RPBE run on single Mo adatom on Cu(111) with Pd in a quarter of its top layer (remark: the same calculation in r2SCAN+rVV10 missed its lab check on metal adatoms; the added element's arrangement is assumed) finished: adsorption energy from the free atom (negative if bound) = -2.048 eV